Compound; Space group; Functional; Atomic volume [Å³ per atom]
TiAu4; I4/m; BEEF-vdW; 17.8